DFT results

crystal & symmetry & case & theory & result \\
\hline
Ge1 Pb4 S2 Se3 & R-3m, No. 166 & -1.5% biaxial strain in the (11-20) plane & HSE06 & theoretical smallest direct gap 0.583 eV; energy relative to the unstrained structure 4.228 meV/atom; mean biaxial stress (tension positive) -1.729 GPa \\
B2 In1 O6 Tl1 & R-3, No. 148 & -2% biaxial strain in the (11-20) plane & MS2 & theoretical smallest direct gap 2.558 eV \\